ZnMn2Hf3 [P4/mmm, no. 123]
functional: DFT-r2SCAN
main component V_zz of the EFG tensor at Mn: 0.32 ×10²¹ V/m²
η_Q(Mn): 0.00
magnitude of C_Q(Mn): 2.57 MHz
maximum manganese nuclear quadrupole resonance (NQR) frequency: 0.772 MHz
main component V_zz of the EFG tensor at Zn: 0.36 ×10²¹ V/m²
η_Q(Zn): 0.00

Ni2FeNb [I4/mmm, no. 139]
functional: DFT-r2SCAN
main component V_zz of the EFG tensor at Ni: -1.07 ×10²¹ V/m²
η_Q(Ni): 0.00
magnitude of C_Q(Ni): 4.19 MHz
maximum nickel nuclear quadrupole resonance (NQR) frequency: 2.10 MHz

In3Pt2Sr [Cmcm, no. 63]
functional: DFT-r2SCAN
main component V_zz of the EFG tensor at Sr: -7.16 ×10²¹ V/m²
η_Q(Sr): 0.45
magnitude of C_Q(Sr): 52.8 MHz
maximum strontium nuclear quadrupole resonance (NQR) frequency: 8.65 MHz

Al2RhNi [P4/mmm, no. 123]
functional: DFT-r2SCAN
main component V_zz of the EFG tensor at Al: -0.95 ×10²¹ V/m²
η_Q(Al): 0.65
magnitude of C_Q(Al): 3.36 MHz
maximum aluminum nuclear quadrupole resonance (NQR) frequency: 0.941 MHz

GaLa2Ca [Cmcm, no. 63]
functional: DFT-r2SCAN
main component V_zz of the EFG tensor at Ca: 2.00 ×10²¹ V/m²
η_Q(Ca): 0.08
magnitude of C_Q(Ca): 1.97 MHz
maximum calcium nuclear quadrupole resonance (NQR) frequency: 0.422 MHz
main component V_zz of the EFG tensor at La: 6.24 ×10²¹ V/m²
η_Q(La): 0.28

RuMoY [Imma, no. 74]
functional: DFT-r2SCAN
main component V_zz of the EFG tensor at Ru: -5.14 ×10²¹ V/m²
η_Q(Ru): 0.25
magnitude of C_Q(Ru): 57.1 MHz
maximum ruthenium nuclear quadrupole resonance (NQR) frequency: 16.9 MHz

Ti3VPt12 [P4/mmm]
functional: DFT-r2SCAN
main component V_zz of the EFG tensor at V: 1.55 ×10²¹ V/m²
η_Q(V): 0.00
magnitude of C_Q(V): 1.94 MHz
maximum vanadium nuclear quadrupole resonance (NQR) frequency: 0.417 MHz

Sn4Ni2Y3 [C2/m, no. 12]
functional: DFT-r2SCAN
main component V_zz of the EFG tensor at Ni: 1.92 ×10²¹ V/m²
η_Q(Ni): 0.69
magnitude of C_Q(Ni): 7.51 MHz
maximum nickel nuclear quadrupole resonance (NQR) frequency: 4.05 MHz

InRhBa [Pnma, no. 62]
functional: DFT-r2SCAN
main component V_zz of the EFG tensor at In: -2.23 ×10²¹ V/m²
η_Q(In): 0.62
magnitude of C_Q(In): 41.6 MHz
maximum indium nuclear quadrupole resonance (NQR) frequency: 6.71 MHz

Ag2CeNa2S4 [C2/m, no. 12]
functional: DFT-r2SCAN
main component V_zz of the EFG tensor at Na: 0.87 ×10²¹ V/m²
η_Q(Na): 0.11
magnitude of C_Q(Na): 2.19 MHz
maximum sodium nuclear quadrupole resonance (NQR) frequency: 1.10 MHz
main component V_zz of the EFG tensor at Ag: -2.60 ×10²¹ V/m²
η_Q(Ag): 0.58

Mn2PbCsCl8 [P-3, no. 147]
functional: r2SCAN+U+rVV10
main component V_zz of the EFG tensor at Cs: 3.52 ×10²¹ V/m²
η_Q(Cs): 0.00
magnitude of C_Q(Cs): 0.292 MHz
maximum cesium nuclear quadrupole resonance (NQR) frequency: 0.063 MHz
main component V_zz of the EFG tensor at Pb: -4.05 ×10²¹ V/m²
η_Q(Pb): 0.00

Co6CaAs4 [P-6m2, no. 187]
functional: DFT-r2SCAN
main component V_zz of the EFG tensor at Ca: -1.39 ×10²¹ V/m²
η_Q(Ca): 0.15
magnitude of C_Q(Ca): 1.38 MHz
maximum calcium nuclear quadrupole resonance (NQR) frequency: 0.294 MHz